Task: estimate the LAK on r2SCAN geometries result for an O atom (neighbours Zn at 1.98 Å (which has 4 O), In at 2.05 Å (4 O), In at 2.07 Å (5 O); 2.35 Å from the defect) at an O vacancy (charge +2; the missing O was bonded to 2 In and 2 Zn; nearest metals In at 2.4 Å, In at 2.5 Å, Zn at 2.6 Å, Zn at 2.6 Å and Zn at 3.4 Å) in amorphous In-Zn-O with In:Zn = 1:5 (remark: such values missed their lab check; a learned potential made the glass).
Answer: quadrupole coupling C_Q of ¹⁷O 5.45 MHz and field-gradient asymmetry η 0.38

Task: estimate the r2SCAN ΔSCF result for a pair made of La incorporated on the Ca sublattice and O incorporated on the F sublattice in CaF$_2$ (calcium fluoride) (Fm$\bar{3}$m) (charge 0, atom: O with 1 La at 2.17 Å, 3 Ca at 2.31 Å and 3 F at 2.81 to 2.82 Å, part of the defect) (remark: such values missed their lab check).
Answer: core-level O 1s binding-energy shift (relative to O on F's site at charge -1) 1.39 eV, initial-state part of the O 1s shift (relative to O on F's site at charge -1) 1.47 eV and final-state (screening) part of the O 1s shift (relative to O on F's site at charge -1) -0.08 eV

Q: What does rev-vdW-DF2 give for an ordered monolayer of the phosphonic acid C18H39O3P (R-PO(OH)2 → RPO3H* + H*, R = octadecyl, H* on a surface anion) on clean GaN(10$\bar{1}$0) surface (4.06 × 10¹⁴ molecules/cm², 2 per cell) (remark: not checked against measurements; protons moved, so the layer isn't quite the equation's product)?
A: The reaction energy per molecule (from the uncoated surface and the gas, negative if favourable) is -5.63 eV and the reaction energy per area (from the uncoated surface and the gas, negative if favourable) is -22.8 eV/nm².

Task: estimate the harmonic transition-state theory on RPBE//rev-vdW-DF2 result for the surface step Al(C$_2$H$_5$)$_3$(ads) → Al(C$_2$H$_5$)$_2$(ads) + C$_2$H$_5$(ads) on Al/Sc-terminated Al$_3$Sc(111) with a preadsorbed C$_2$H$_5$ coverage of 5.2 nm⁻² (periodic surface cell of 1.16 square nanometres) (remark: the layer rearranges into a higher form than its reference, and a lower one may exist; may be too fast, as any rise to the separated fragments isn't counted).
Answer: log10 of the reaction probability per collision from the gas (300 °C, if the layer doesn't block it) -43.3

Q: What does r2SCAN on r2SCAN+rVV10 geometries give for free-standing wz-ZnO(10$\bar{1}$0) (bulk space group P6_3mc, thickness of 6 cation layers) (2×1 cell, bare, doped with 2 N for O and 1 O vacancy per 34 Å² cell, dopants in the middle layers) (remark: not checked against measurements; unsure, as the film's gap is nearly or fully closed in r2SCAN+rVV10)?
A: The solution energy (taking up NH3 and giving off H2O) is 2.949 eV per N and the magnitude of the change on doping in the vacuum-level step is 1.01 eV.

Q: What does r2SCAN on r2SCAN+rVV10 geometries give for the reaction Sn-O + HF → Sn-F + H-O of one molecule with one Sn-O bond in amorphous phase of ZnSnO$_3$ (attack on the Sn of an SnO6 unit at one 2.05 Å bond chosen for a low saddle point, leaving O shared by 3 Sn at 109° and 144° to that bond) (remark: barely checked against measurements; a learned potential made the glass; probably about 0.2 eV too low, to judge by coupled cluster on molecules; the search is unsure in glasses with a metal; the attacked bond doesn't fully break; the energy may include a settling of the glass)?
A: The transition-state energy (relative to the free gas and the empty glass) is 0.12 eV.

Q: What does r2SCAN+rVV10//rev-vdW-DF2 give for the Si$_3$H$_8$* → SiH$_3$SiH$_2$SiH$_2$* + H* elementary reaction on Si-terminated PtSi ((011) facet, axes b < a < c) with an F precoverage of 5.1 per nm² (periodic surface cell of 1.58 square nanometres) (remark: the same calculation in rev-vdW-DF2 missed its lab check on clean surfaces' barriers; it binds differently on the clean surface)?
A: The energy of the transition state less that on the clean surface, both relative to the gas is 0.13 eV.

Task: estimate the result of a collision-limit estimate on ωB97M(2)//PBE0-D3(BJ) for the gas-phase reaction CoMe(CO)4 → CoMe(CO)3 + CO (remark: not checked against measurements; a ground state's spin is unsure).
Answer: log10 of an upper bound on the high-pressure rate constant in s⁻¹ (200 °C) -0.6 and log10 of an upper bound on the high-pressure rate constant in s⁻¹ (300 °C) 2.7

Task: estimate the RPBE result for a single adsorbed gold atom on (0001)-oriented cobalt strained 1.5% in biaxial tension.
Answer: distance to the nearest Co atom (at the easiest hop's saddle) 2.54 Å, height above the clean surface's outermost atom (at the easiest hop's saddle) 2.15 Å, Bader charge (at the easiest hop's saddle) -0.34 e and magnitude of its Hirshfeld spin moment (at the easiest hop's saddle) 0.08 μB

Task: estimate the r²SCAN result for an added B atom in a-Ni$_{55}$W$_{45}$ (relaxed from the largest voids, site-averaged) (remark: a learned potential made the glass).
Answer: Bader charge of B (at rest) -0.69 e, Bader volume of B (at rest) 8.1 Å³, magnetic moment of B (at rest) 0 μB and distance from B to its nearest atom (at rest) 2.00 Å

Task: estimate the HSE result for a pair made of Be incorporated on the Al sublattice and Sc incorporated on the Al sublattice in AlN (aluminum nitride) (charge +1, spin 1, about C1 symmetry, nucleus: Al with 4 N at 1.87 to 1.89 Å, 1.89 Å from the atom with the most spin) (remark: the isotropic part lacks core polarization).
Answer: principal ²⁷Al hyperfine value (smallest in size) -12.6 MHz, principal ²⁷Al hyperfine value (middle in size) -14.1 MHz and principal ²⁷Al hyperfine value (largest in size) -14.3 MHz

Q: What does r²SCAN give for He trapped at a vacancy of Ti in TiAl (titanium aluminide) (P4/mmm) (remark: not checked against measurements; run without spin, though r2SCAN would give the crystal moments)?
A: The log10 of the vacancies per host atom needed to trap half of the He (100 °C) is -33.6, the log10 of the vacancies per host atom needed to trap half of the He (400 °C) is -18.7 and the log10 of the vacancies per host atom needed to trap half of the He (800 °C) is -11.8.

Q: What does harmonic transition-state theory on r2SCAN+rVV10//rev-vdW-DF2 give for the reaction HCOOH* → HCO* + OH* on Rh(211) precovered with 1.7 (Cp) per nm² (1.78 nm² cell) (remark: the same calculation in rev-vdW-DF2 missed its lab check on clean surfaces' barriers; the search may have missed a lower arrangement of the layer; the slab's lower magnetic state isn't used)?
A: The log10 of the forward rate constant in s⁻¹ (200 °C) is 6.4, the log10 of the forward rate constant in s⁻¹ (300 °C) is 7.4, the log10 of the forward rate constant in s⁻¹ (400 °C) is 8.1 and the log10 of the backward rate constant in s⁻¹ (300 °C, per site at unit coverages) is 1.2.

Task: estimate the PBE0-D3(BJ)/SMD//B3LYP-D4 with no outer waters result for the aqueous conversion of [Ce(C6H12NO4)(H2O)4]²⁺ (distorted dodecahedral, doublet, ligand bound by 2 alcohol OH, 1 amine N and 1 carboxyl O, protonated at coordinated alcohol O ×2) to [Ce(C6H12NO4)(H2O)5]²⁺ (capped square antiprismatic, doublet, ligand bound by 2 alcohol OH, 1 amine N and 1 carboxyl O, protonated at coordinated alcohol O ×2) (balanced by liquid water; ligand, in any protonation state: bicinate) (remark: not checked against measurements).
Answer: standard Gibbs energy change at 25 °C 4.8 kJ/mol

Task: estimate the HSE result for an O vacancy near the interface of m-HfO$_2$(001) on a-SiO$_2$ (defect depth 0.7 Å from interface 1, host m-HfO$_2$) (remark: one site in one model; shallow levels aren't counted; the defect moves or rebonds away from this site; its rebonding leaves an atom further out short of a bond).
Answer: stable charge with the Fermi level at the CBM of monoclinic HfO2 -2 e

Q: What does rev-vdW-DF2 give for solid Os(C14H15)(C5Me5) (C14H15 has SMILES Cc1c2c(c(C)[c-]3cccc13)CCC2) (molecular solid in P$\bar{1}$, primitive cell of 2 formula units, assumed to pack like the corresponding ruthenium compound) (remark: this method missed its lab check on differences between like compounds; this functional's sublimation energies depend on the pseudopotentials)?
A: The static sublimation energy (no vibrations) is 137.9 kJ/mol, the sublimation enthalpy at 298 K is 133.6 kJ/mol, the energy to separate the crystal into unrelaxed molecules is 140.9 kJ/mol and the energy change of a free molecule on relaxing from its shape in the crystal is -3.0 kJ/mol.

Q: What does PBEsol on r2SCAN geometries give for vacancy-mediated Ag diffusion in IrSi (iridium monosilicide) (Pnma) (at a Si lattice site with a paired Si vacancy, cell axes ordered b < a < c) (remark: the same calculation in r2SCAN missed its lab check)?
A: The activation energy of diffusion at a fixed vacancy concentration is 0.68 eV.

Q: What does HSE06 ΔSCF on r2SCAN+rVV10 geometries give for a surface Si atom (bonded to 4 O, and to C of the adsorbate; 1.4 Å below the adsorbate-free surface's top heavy atom) beside intact adsorbed HfCp2Me2 on dried amorphous SiO2, with strained, exposed Si and 1.4 free OH per nm² (coverage 0.69 per nm²) (remark: its lab check passed, but had no case like this; one small patch, and a learned potential made the glass; the surface is metastable, as it has a lower form; partly dissociated, with a bond stretched by over 18%; at best metastable, as a reacted form is lower)?
A: The core-level Si 2p3/2 binding energy (from the vacuum level of the adsorbate-free surface, calibrated to one measured line) is 108.59 eV and the core-level Si 2p3/2 binding-energy shift (relative to the substrate's own line) is -0.26 eV.

Q: What does rev-vdW-DF2 give for solid Fe(C17H29)(C7H19Si2) (C17H29 has SMILES CC(C)(C)c1cc(C(C)(C)C)[c-](C(C)(C)C)c1, C7H19Si2 has SMILES C[Si](C)(C)[CH-][Si](C)(C)C) (molecular crystal, space group P21/c, Z = 4 in the primitive cell)?
A: The mean Fe-C bond length is 2.188 Å, the shortest intermolecular H-H contact is 2.04 Å, the shortest intermolecular C-H contact is 2.81 Å and the shortest intermolecular C-C contact is 3.45 Å.

Q: What does HSE give for Ca on Zr's site next to a vacancy of O in monoclinic ZrO2 (P21/c) (charge -1, spin 1/2, on the O site with 3 Zr at a mean 2.09 Å, about C1 symmetry, nucleus: Zr with 7 O at 2.06 to 2.27 Å, 3.4 Å from the atom with the most spin)?
A: The net spin on the atom (in its Voronoi cell) is 0.007 electrons, the net s spin on the atom (in its PAW sphere) is 0.002 electrons and the net d spin on the atom (in its PAW sphere) is 0.005 electrons.

Q: What does r2SCAN ΔSCF on r2SCAN+rVV10 geometries give for an F atom (bonded to C; one of 6 alike) of intact adsorbed hexafluorobutadiene on bare Si(100), with buckled dimers (p(2×2)) (coverage 0.85 per nm²) (remark: not checked against measurements)?
A: The core-level F 1s binding-energy shift (relative to F bonded to C in gaseous C4F6, a mean over 6 such atoms) is -3.28 eV, the initial-state part of the F 1s shift (relative to F bonded to C in gaseous C4F6, a mean over 6 such atoms) is -1.32 eV and the final-state (screening) part of the F 1s shift (relative to F bonded to C in gaseous C4F6, a mean over 6 such atoms) is -1.96 eV.

Q: What does rev-vdW-DF2 give for subsurface Si interstitial at the Al-terminated θ-CuAl$_2$(001) surface (areal silicon concentration 1.4 nm⁻², lowest-energy configuration with the atom 2.15–5 Å below the surface) (remark: this method missed its lab check on pure metals; metastable, as a structure with a displaced host atom lies lower)?
A: The absorption energy (Si taken from solid Si, negative if exothermic) is 1.81 eV and the energy relative to Si on the surface is 1.77 eV.

Task: estimate the DD-PBE0 on HSE06 geometries result for Ca incorporated on the Si sublattice in 4H-silicon carbide (4H polytype, charge -1, spin 1/2, on the quasi-cubic site of Si, about Cs symmetry, nucleus: Si with 4 C at 1.85 to 1.89 Å, 4.44 Å from the atom with the most spin, mean of 2 alike).
Answer: net spin on the atom (in its Voronoi cell) 0.010 electrons

Task: estimate the r2SCAN on HSE06 geometries result for F on O's site next to F on O's site in ZrSiO4 (I41/amd) (charge +1, spin 1/2, about C2 symmetry, nucleus: Zr with 6 O at 2.14 to 2.33 Å and 2 F at 2.32 Å, with the most spin) (remark: hardly checked against measurements for such a metal; this charge is never the stable one; the orbital term is left out, and may be large; the isotropic part lacks core polarization; in a test radical the isotropic part was over 25% off the all-electron value).
Answer: axial ⁹¹Zr hyperfine coupling b (A∥ = a + 2b) 24.1 MHz

Task: estimate the RPBE//rev-vdW-DF2 result for CHOH adsorbed on I-precovered Mo(321) with 5.4 I atoms per nm² (periodic surface cell of 1.11 square nanometres) (remark: the same calculation in rev-vdW-DF2 missed its lab check on clean surfaces).
Answer: formation energy (against CH4(g), H2O(g) and H2(g)) 2.82 eV and change in adsorption energy from the clean surface (positive if weaker) 1.09 eV

Task: estimate the B3LYP-D4/C-PCM with no outer waters result for [Hf(C$_6$H$_4$O$_2$)(H$_2$O)$_6$]²⁺ dissolved in water (dodecahedral, singlet, ligand bound by 2 phenolic O; ligand, in any protonation state: catecholate).
Answer: highest harmonic wavenumber 3820 cm-1

Task: estimate the r2SCAN+rVV10 on rescaled rev-vdW-DF2 geometries result for a ferromagnetic Ni(100) slab with one Ga-for-Ni substitution 5.2 Å below the surface (remark: the same calculation in rev-vdW-DF2 missed its lab check on pure metals).
Answer: substitution energy (Ga taken from gaseous GaH3 minus 3/2 H2, Ni returned to ferromagnetic solid Ni) -2.54 eV

Task: estimate the rev-vdW-DF2 result for Cu(hfac)(cod) adsorbed on Al/Cu-terminated η2-CuAl(001) (axes b < c < a) (cod: 1,5-cyclooctadiene, hfac: hexafluoroacetylacetonate) (remark: an adsorbed state has a lower form, perhaps behind a barrier; some starts fell apart, so it may be short-lived).
Answer: zero-point energy change on adsorption -0.03 eV, net Bader charge on the adsorbate -1.80 e, work function change on adsorption (one adsorbate per 1.48 nm²) -0.19 eV and highest harmonic wavenumber of the adsorbate 3098 cm-1

Task: estimate the HSE06 on r2SCAN geometries result for an O atom (bonded to 4 Zn at 1.87 to 2.13 Å) in amorphous Ga-Zn-O with Ga:Zn = 1:5 (non-defective cell, melt-quench realization 5) (remark: such values missed their lab check; a learned potential made the glass).
Answer: quadrupole coupling C_Q of ¹⁷O -1.93 MHz

Task: estimate the r2SCAN-D4/SMD//B3LYP-D4 result for the Si–B scission in SiF$_3$–BH$_3$⁻ by HF$_2$⁻ in aqueous solution (cluster model for boron-doped Si) (1 M etchant, 3 more waters treated explicitly, associative channel) (remark: this method missed its lab check; continuum solvation is poor at so high a charge).
Answer: Gibbs energy of the product complex relative to the separated reactants (25 °C) -97.1 kJ/mol

Task: estimate the r²SCAN result for Zr at the coincidence interface of Ru(0001) with bcc Ta(110) (Γ = 1/0.76 atoms/nm², 6:5 interface supercell, twisted by 19.5°, Ta lattice strained 0.2% and -1.8%) (remark: not checked against measurements; an idealized interface, with no sites tried inside the Ta).
Answer: segregation energy from a substitutional site in bulk Ru (negative if bound) (most stable site) -0.29 eV

Task: estimate the r2SCAN ΔSCF result for an O atom (neighbours Ga at 1.81 Å (which has 4 O), Ga at 1.89 Å (5 O), Ga at 1.96 Å (5 O); 2.74 Å from the defect) at an O vacancy holding one H (charge +1; as H on metal; the missing O was bonded to 3 Ga; nearest metals Ga at 1.9 Å, Ga at 2.0 Å, Ga at 2.1 Å, Ga at 3.0 Å and Ga at 3.5 Å) in amorphous Ga-Zn-O with Ga:Zn = 5:1 (remark: not checked against measurements; a learned potential made the glass; without the cell's charged background, about 0.2 eV higher per unit of positive charge).
Answer: core-level O 1s binding-energy shift (relative to its element's mean in the defect-free film) -0.28 eV